Computed values

Al35N36H3 [P3m1], N vacancy by the study of a defect in HSE06 (on r2SCAN's structures) => defect's donor level by HSE06, below the conduction-band bottom 1.36 eV, defect's acceptor level by HSE06, above the valence-band top 3.77 eV, distance of the anion vacancy's deepest level from a band edge, by HSE06 1.36 eV
HfCa2O4 [Pmc21], oxygen vacancy (V(O)) by the study of a defect in HSE06 (with r2SCAN's lattice and size correction) => defect's donor level by HSE06, below the conduction-band bottom 1.85 eV, defect's deepest level by HSE06, from the nearer band edge 2.65 eV
Be4CdPo4Te [I-4], interstitial H by the study of a defect in HSE06 (with r2SCAN's lattice and size correction) => defect's donor level by HSE06, below the conduction-band bottom 1.73 eV, defect's acceptor level by HSE06, above the valence-band top 0.45 eV, defect's deepest level by HSE06, from the nearer band edge 0.45 eV, formation energy of interstitial H⁺ at the valence-band top, from H2 gas, by HSE06 1.45 eV
chalcopyrite LiGaTe2 [I-42d], interstitial H by the study of a defect in HSE06 (with r2SCAN's lattice and size correction) => defect's donor level by HSE06, below the conduction-band bottom 1.27 eV, defect's acceptor level by HSE06, above the valence-band top 1.26 eV, defect's deepest level by HSE06, from the nearer band edge 1.26 eV, formation energy of interstitial H⁺ at the valence-band top, from H2 gas, by HSE06 0.76 eV
Li2Cu2HgZnSnSiS8 [P2], S vacancy by the study of a defect in HSE06 (with r2SCAN's lattice and size correction) => defect's donor level by HSE06, below the conduction-band bottom 2.22 eV, defect's acceptor level by HSE06, above the valence-band top 1.92 eV, distance of the anion vacancy's deepest level from a band edge, by HSE06 0.43 eV
mercury titanate [P21/c], oxygen vacancy (V(O)) by the study of a defect in HSE06 (on r2SCAN's structures) => defect's donor level by HSE06, below the conduction-band bottom 1.62 eV, distance of the anion vacancy's deepest level from a band edge, by HSE06 1.62 eV
ordered InSb0.25As0.75 [P-43m], arsenic vacancy (V(As)) by a hydrogen-like model (on r2SCAN+rVV10's band mass) (remark: a hydrogen-like estimate) => defect's donor level by HSE06, below the conduction-band bottom 0.00 eV
CdCuLiGeS4 [I-4], sulfur vacancy (V(S)) by the study of a defect in HSE06 (with r2SCAN's lattice and size correction) => defect's donor level by HSE06, below the conduction-band bottom 2.17 eV, defect's acceptor level by HSE06, above the valence-band top 2.47 eV, distance of the anion vacancy's deepest level from a band edge, by HSE06 0.40 eV
Zr3AcBa2AsO8 [P4/nmm], interstitial hydrogen atom (H(i)) by the study of a defect in HSE06 (with r2SCAN's lattice and size correction) => defect's donor level by HSE06, below the conduction-band bottom 0.71 eV, defect's acceptor level by HSE06, above the valence-band top 1.12 eV, defect's deepest level by HSE06, from the nearer band edge 0.71 eV, formation energy of interstitial H⁺ at the valence-band top, from H2 gas, by HSE06 0.45 eV
cesium ditungstate [P21/c], barium replacing cesium (Ba(Cs)) by the study of a defect in HSE06 (with r2SCAN's lattice and size correction) => defect's donor level by HSE06, below the conduction-band bottom 0.49 eV, defect's deepest level by HSE06, from the nearer band edge 0.49 eV
BeSiAs2 [Pna21], interstitial H by the study of a defect in HSE06 (with r2SCAN+rVV10's lattice and size correction) => defect's donor level by HSE06, below the conduction-band bottom 0.93 eV, defect's acceptor level by HSE06, above the valence-band top 0.60 eV, defect's deepest level by HSE06, from the nearer band edge 0.60 eV, formation energy of interstitial H⁺ at the valence-band top, from H2 gas, by HSE06 1.51 eV
Al2N3H3 [Cmc21], nitrogen vacancy (V(N)) by the study of a defect in HSE06 (on r2SCAN's structures) => defect's donor level by HSE06, below the conduction-band bottom 1.08 eV, defect's acceptor level by HSE06, above the valence-band top 3.84 eV, distance of the anion vacancy's deepest level from a band edge, by HSE06 1.08 eV